DFT results

PBEsol gives TaHfSi₂P₂ (P4mm) a density of 8.535 g/cm³, a mean distance to the nearest neighbour of 2.558 Å, a lattice constant a of 3.434 Å, a lattice constant c of 7.878 Å and a mean distance from the Hf site to its 9 nearest neighbours of 2.699 Å.